DFT results

Compound  Space group  Case  Functional  Work function [eV]
D03 Ta₃W  Fm-3m  (110) face, d_slab = 6.9 Å  DFT (PBEsol)  4.87
Cu6InSn  P-6m2  (11-20) surface, 13.6 Å film  DFT (PBEsol)  4.45
LaCo2Zn5  Immm  (010) surface, 3.6 Å film  r2SCAN meta-GGA  3.94
Co₃Ga₂Al  P4/mmm  (110) face, d_slab = 6.0 Å  r2SCAN meta-GGA  4.88
ScNbGe  P4/nmm  (001) face, d_slab = 14.8 Å  DFT (PBEsol)  2.69
Ag5Cu  Cm  (010) surface, 8.5 Å film  r2SCAN meta-GGA  4.13
ScHf₃C₂S₂  P3m1  (11-20) face, d_slab = 5.0 Å  r2SCAN meta-GGA  3.32
Hf₅RhSb₂  I4/mcm  (101) face, d_slab = 4.9 Å  r2SCAN meta-GGA  4.08